Computed values

* a free-standing (110) film of 6 cation layers cut from rutile (P42/mnm) TiO2, 2×1 cell, bare, doped with 1 Si for Ti per 38 Å² cell, dopants in the second cation layer: r²SCAN+rVV10 (remark: not checked against measurements) mean effective coordination number of Si 5.8, mean bond length of Si 1.811 Å, mean Bader charge of Si 3.24 e, mean change in the bond vectors far from the dopants 0.01 Å